Computed values

Au₃Pd₃Mg₂ (space group Pmm2, no. 25), periodic 1/1 multilayer; PET-OMat-S (machine-learned potential); elastic Debye temperature θD 222.2 K
CoNbTa (space group P4/nbm, no. 125), periodic 2/2 multilayer; GGA-PBEsol; elastic Debye temperature θD 341.6 K
ScInN2 (space group Pmn21), 2 + 2 superlattice; GGA-PBEsol; elastic Debye temperature θD 402.4 K
AuAgCuPt₂Ba (space group Cccm, no. 66), periodic 1/1 multilayer; PET-OMAD-S (machine-learned potential); elastic Debye temperature θD 223.1 K